Simulation summary

ZrCoZnIn (F-43m), neutral In vacancy, 32-atom cell | r2SCAN+rVV10 | density of states within about 0.4 eV of the Fermi level: 0.760 states/eV per atom
zinc blende manganese mononitride, Ti-on-Mn substitution (Ti<sub>Mn</sub>), 1 in 16 | DFT-PBEsol (remark: doubtful: the cells may differ in a second way, such as a distortion that only some of them made, so their differences needn't come from the stated change) | density of states within about 0.4 eV of the Fermi level: 0.666 states/eV per atom | spin polarisation near the Fermi level: -55.95 % | net spin moment of the cell: 16.15 μB | largest spin moment on one atom: 1.182 μB
IrNb<sub>2</sub>Rh (P4/mmm), neutral interstitial H (H<sub>i</sub>), 32-atom cell | DFT-r2SCAN | density of states within about 0.4 eV of the Fermi level: 0.749 states/eV per atom
Co<sub>6</sub>Si<sub>4</sub>Zr (P-6m2), neutral vacant Si site (Va<sub>Si</sub>) (6-fold site), 33-atom cell | DFT (LDA) | density of states within about 0.4 eV of the Fermi level: 0.819 states/eV per atom | net spin moment of the cell: 0.034 μB | largest spin moment on one atom: 0.007 μB